We ran DFT-PBEsol on YHf2N3 [P-3m1, no. 164] and found that its elastic constant C33 is 437.3 GPa, its elastic constant C44 is 188.8 GPa, its Drude plasma energy (mean over directions) is 6.848 eV, its Drude plasma energy (in the basal plane) is 6.904 eV, its Drude plasma energy (along c) is 6.736 eV and its resistivity times mean free path, ρλ (mean over directions) is 10.12 10⁻¹⁶ Ω m².
We ran DFT-PBEsol on Pb6S5Se [C2/m, no. 12] and found that its volume is 26.2 Å³ per atom.
In experiments on unstrained MnCo2Sn (L2_1, Fm-3m), the ordered moment is 3.6 μB (for Mn). When L21 MnCo2Sn (-1.5% biaxial strain in the (001) plane) is calculated with hybrid DFT (HSE06), the density of states within about 0.2 eV of the Fermi level is 0.596 states/eV per atom, the spin polarisation near the Fermi level is -62.04 % and the largest spin moment on one atom is 4.082 μB.
When Ag2InGaSe2Te2 [C2, no. 5] (+3% biaxial strain in the (001) plane) is calculated with hybrid DFT (HSE06), the theoretical band gap is 0.95 eV.
As measured, unstrained Ag2CdGeS4 (orthorhombic, Pmn2_1, Pmn21) has a density of 4.8334 g/cm³ (X-ray density). We ran hybrid DFT (HSE06) on Ag2CdGeS4 [I-42m, no. 121] (-2% uniaxial strain along [100]) and found that its lattice constant c is 11.87 Å, its density is 4.739 g/cm³, its mean distance to the nearest neighbour is 2.355 Å, its shortest distance from S to its first shell of neighbours is 2.232 Å, its longest distance from S to its first shell of neighbours is 2.563 Å and its mean transverse strain is 0.820 %.
We ran DFT (r2SCAN) on VCo [P21/m, no. 11] and found that its lowest optical phonon at the zone centre (negative if imaginary) is 127.9 cm⁻¹.
When Sr5Se4Te [I4/m] is calculated with DFT-PBEsol, the long-wavelength refractive index (mean over directions) is 2.362 and the birefringence (extraordinary less ordinary index) is -0.001.
When Ca4AsP11 [P1, no. 1] is calculated with GW (G0W0@PBE), the theoretical band gap is 1.78 eV.